Calculated properties

Q: What does HSE06 give for MgNiSi (Pnma, #62) (remark: doubtful: it includes the strain energy of another functional's geometry)?
A: The enthalpy of formation is -0.43 eV atom⁻¹.

Task: estimate the HSE06 result for neutral Ag on the Cu site in AgCuPt₂Sc₄ (R3̄m, #166) (32-site supercell).
Answer: near-Fermi-level density of states (DOS, window half-width ≈ 0.4 eV) 0.502 states/eV per atom